With r2SCAN+rVV10, we obtain for CsNaS [P4/nmm, No. 129] a B/G ratio of 1.98, a longitudinal speed of sound of 3.43 km/s, a S-wave velocity VS of 1.88 km/s, a mean sound velocity vm of 2.10 km/s, a Debye temperature TD of 202 K and a minimum phonon thermal conductivity of 0.42 W/(m K).